Calculated properties

PET-OMAD-S+D3(BJ) (machine-learned potential) run on WMoS2Te2 (Cm), sheet, 2 layers finished: cleaving energy = 1.13 J/m^2
DFT-LDA run on Ni2Co2W3Mn (Fmm2, No. 42) finished: average volume per atom = 11.9 Å^3/atom
r²SCAN+D3(BJ) run on Mo2S3Se (C2/m) finished: length of lattice vector a = 25.66 angstrom, b-axis length = 3.201 angstrom, unit cell dimension c = 5.541 angstrom, ρ = 5.476 g/cm³, average nearest-neighbour interatomic distance = 2.419 angstrom, angle β between the conventional lattice vectors a and c = 102.0 deg
GGA-PBEsol run on CaHg (Cmmm), neutral Hg vacancy, under +1% of biaxial strain in the (110) plane, 32-atom cell, Hg-rich finished: E_form = 1.42 eV
GGA-PBEsol run on hexagonal zinc telluride (P6_3mc, No. 186), (10-10) slab, 11.1 Å thin film finished: E_surf = 0.30 J/m^2 [measured: ZnTe (F-43m): surface energy 0.56 J/m² ((110) face, fracture energy, fracture experiments)]
EAM (force field) run on Al4CuTi (Amm2, No. 38) finished: bulk modulus = 78 GPa
DFT-LDA run on Cd4HgSTe4 (Imm2) finished: formation energy = -0.35 eV/atom
r²SCAN+D3(BJ) run on zinc oxide (ZnO) (P4_2/mnm, No. 136), (100) slab, 5.5 Å thin film finished: VBM depth below vacuum = 5.45 eV [measured: ZnO (P63mc): ionisation energy 7.3 eV (n-type, depends on adsorbed gases)]
PET-MAD-S 1.6 (machine-learned potential) run on HfTaSi (Amm2) finished: average volume per atom = 17.3 Å^3/atom
GGA-PBEsol run on ordered W0.75Mo0.25 (P2_1/m, No. 11), (010) slab, 8.9 Å thin film finished: E_surf = 3.44 J/m^2
r²SCAN run on tantalum disulfide (TaS2), 2D form finished: vacuum work function = 6.06 eV
GGA-PBE run on ordered Ta0.5Nb0.5C (P-6m2, No. 187), (11-20) slab, 7.4 Å thin film finished: vacuum work function = 4.07 eV